{"compound": "NaMn2O3", "space_group": "R-3m", "method": "PBE+U", "lattice constant a [Å]": 6.157, "lattice constant c [Å]": 16.66}
{"compound": "zinc-blende SiSn", "method": "PET-MAD-S 1.6 (machine-learned potential)", "energy relative to the R3m structure [meV/atom]": -4.11}